First-principles data

Q: What does r2SCAN give for Nb at the Σ5 (210)[001] symmetric tilt grain boundary in fcc Cu (substituting on the most open Cu site, one solute atom per 0.86 nm²) (remark: this method missed its lab check)?
A: The segregation energy from a substitutional site in bulk Cu (negative if bound) is -0.63 eV.